First-principles data

According to RPBE//rev-vdW-DF2, the reaction CH3C(C)CCH2* → CH3CC* + CH2C* on Ru(0001) (remark: not checked against measurements) has a reaction energy E_rxn, non-interacting separate adsorbates of -0.22 eV.
At the r2SCAN on r2SCAN+rVV10 geometries level, an M-phase (P21/c) HfO2 (-111) film with 5 layers of metal ions and vacuum on both sides (with 1 × (3 O replaced by 2 N) on each face per 44 Å² cell) (remark: not checked against measurements) shows a surface energy per unit area (mean of both faces, relative to the crystal and free NH3 and H2O at 0 K) of 3.30 J m-2, a relative energy ΔE with the bulk m-phase (P21/c) and isolated NH3 and H2O at 0 K as reference states of 897.5 meV per cation, a reaction energy per 3 O replaced by 2 N in the bare film, consuming NH3 and releasing H2O (negative if favorable) of 5.542 eV and a magnitude of the vacuum-level step across the film of 0.00 eV.
At the optB88-vdW//r2SCAN+rVV10 level, the reaction SiMe2(NMe2)2 → SiMe2(NMe2)* + NMe2* (SiMe2(NMe2)2 = bis(dimethylamino)dimethylsilane) on hydroxylated m-ZrO2(-111), bridging OH coverage 4.5 nm⁻² (1.33 nm² cell) (remark: not checked against measurements) shows a reaction energy from the separated reactants to the adsorbed products, with the surface annealed of -1.26 eV.
At the LAK + defect scattering theory level, Ag on Al's site in Al3Sc (Pm-3m) (remark: not checked against measurements) shows a residual resistivity per atomic percent in the dilute limit of 6.05 μΩ cm per at.%.
At the transition-state theory on HSE06-D3(BJ)//r2SCAN+rVV10 level, the etch step (*O)2SiF2 + MeOH(g) → (*O)SiF2(OCH3) + *OH (MeOH breaking the Si-O back bond; once the site has reacted with 1 HF) on a-SiO2 surface with OH coverage of 4.1 nm⁻² (at the Si that starts bonded to F at 1.57, F at 1.58, O at 1.59 and O at 1.61 Å, whose 1.61 Å bond breaks, 1.45 nm² cell) (remark: r2SCAN+rVV10 missed its lab check on barriers; a higher saddle may lie on the way; one patch of a glass that a learned potential made; one site of one small amorphous model; the surface is metastable, as it has a lower form) shows a log base 10 of the number of barrier crossings per second per open site from the gas at 250 °C and 1 Torr of -5.7, a log base 10 of the number of barrier crossings per second per open site from the gas at 600 °C and 1 Torr of -2.7, a log10 of the elementary-step rate constant in s⁻¹ from the adsorbed state at T = 25 °C of -13.3, a log10 of the elementary-step rate constant in s⁻¹ from the adsorbed state at T = 250 °C of -2.5 and a log10 of the elementary-step rate constant in s⁻¹ from the adsorbed state at T = 600 °C of 3.2.
According to r2SCAN+rVV10, La-substituted wurtzite Al0.75Sc0.25N (16.7% cation-site substitution) ((0001) film at +1% biaxial strain, one quasi-random Al28Sc12La8N48 cell) has an average QTAIM atomic charge of Al of 2.48 e, an average QTAIM atomic charge of La of 1.80 e, an average QTAIM atomic charge of Sc of 1.88 e and an average QTAIM atomic charge of N of -2.22 e.
At the transition-state theory on r2SCAN+rVV10 level, the ligand transfer O* + SOCl2 → O-SOCl* + Cl*, which hands Cl to a top In atom (originally bonded to 5 O) on bare bixbyite In2O3(111) (1.78 nm² cell) (remark: not checked against measurements; the barrier may be largely the molecule's release from another site; the ligand ends on another atom) shows a log10 of the rate in s⁻¹ at which a free site reacts over the barrier with the gas at 1 Torr, 250 °C of 4.5, a log10 of the rate in s⁻¹ at which a free site reacts over the barrier with the gas at 1 Torr, 350 °C of 3.9, a log10 k_ads→TS (s⁻¹) at 150 °C, adsorbed state as reactant of 5.4, a log10 k_ads→TS (s⁻¹) at 250 °C, adsorbed state as reactant of 6.9 and a log10 k_ads→TS (s⁻¹) at 350 °C, adsorbed state as reactant of 7.9.
At the r2SCAN-D4/SMD//B3LYP-D4 with no outer waters level, the aqueous conversion of [Ga(C4H4O4)(H2O)5]⁺ (octahedral, singlet, ligand bound by 1 carboxyl O) to [Ga(C4H5O4)(OH)(H2O)3]⁺ (octahedral, singlet, ligand bound by 2 carboxyl O, protonated at carboxyl O) (balanced by liquid water; ligand, in any protonation state: succinate) (remark: not checked against measurements) shows a standard Gibbs energy change (ΔG°, 25 °C) of 0.3 kJ/mol.
According to DD-r2SCAN, Cd on the Al site in w-aluminum nitride (net spin 2 μB at charge +1 and 1 μB at charge 0) has a mass-weighted structural difference ΔQ = (Σ mi ΔR_i²)^½ between charge states +1 and 0 of 1.23 amu^½ Å and a max. atomic displacement, +1/0 of 0.09 Å.
According to DFT-r2SCAN, V3S (I-42m) has a lattice parameter a of 9.392 Å and a length of lattice vector c of 4.529 Å. Measurements on it find a = 9.47, c = 4.589 Å (α (high-temperature), tI32).
According to PBEsol ΔSCF on r2SCAN+rVV10 geometries, an Al atom (bonded to 2 C and Cl, and to 3 O of the surface) of intact adsorbed AlMe2Cl on pristine (0001) facet of α-phase Al2O3 (coverage 0.73 per nm²) (remark: not checked against measurements) has an Al 2p3/2 core-level shift with respect to Al bound to 2 C and Cl in gaseous dimethylaluminum chloride of -0.56 eV.
At the RPBE level, a regular Si-Si bond near the interface of SiO2 on Si0.75Ge0.25(001) strained to Si (1.6 Å into the Si0.75Ge0.25 from interface 1, total charge 0, reaction: Si-Si + HCl → Si-Cl + H-Si) (remark: one path at one site in one model; not checked against measurements) shows an initial-state energy, EIS, with the lone neutral site and HCl in the gas phase as the energy zero of 1.30 eV and a final-state energy relative to the isolated neutral site and gas-phase HCl of 1.89 eV.
According to r2SCAN+rVV10, FC6H4NH2 adsorbed on clean (110) facet of Mo (1.12 nm² cell) has a change in the cell's dipole moment on adsorption (positive if its positive end points outward) of 0.53 e Å, a Φ(with adsorbate) − Φ(without adsorbate) of -0.90 eV, a ΔZPE for adsorption of -0.08 eV and a harmonic entropy change of adsorption, ΔS_ads(250 °C, 1 bar) of -212 J/(mol K).
According to DFT-r2SCAN, C at a Σ = 13 (320)[001] symmetric tilt GB in face-centred cubic Cu (one solute atom per 0.69 nm²) (remark: not checked against measurements) has a bulk-to-free-surface segregation energy of an interstitial solute in Cu, solute left as cleaved (negative ⇒ segregation favoured) of -0.71 eV.
According to PBE0-D3(BJ)//ωB97X-D3(BJ), the gas-phase dissociative ionization e⁻ + GeH(vinyl) → GeH⁺ + C2H3 + 2 e⁻ (remark: not checked against measurements) has a reaction threshold energy from thermochemistry at 0 K of 10.94 eV.
According to DFT-r2SCAN, an O atom (bonded to 1 In and 2 Ga; 2.65 Å from the defect) at an O vacancy holding one H (charge +1; as H on metal; the missing O was bonded to 2 In, 1 Ga and 1 Zn; nearest metals Ga at 2.0 Å, In at 2.0 Å, In at 2.5 Å, Zn at 2.8 Å and Zn at 3.5 Å) in low-density amorphous structure of InGaZnO4 at 4.75 grams per cubic centimetre (remark: such values missed their lab check; a learned potential made the glass) has a ¹⁷O C_Q of -5.00 MHz and a quadrupolar asymmetry of 0.56.